DFT results

MgO in Fm-3m, N on O's site next to Na on Mg's site, charge 0, spin 1, about C2v symmetry, nucleus: Mg with 5 O at 2.02 to 2.12 Å and 1 N at 2.22 Å, 2.22 Å from the atom with the most spin, mean of 4 alike | DD-PBE0 on HSE06 geometries | ²⁵Mg quadrupolar coupling constant C_Q: 2.38 MHz | net unpaired spin inside the atomic Voronoi polyhedron: 0.007 electrons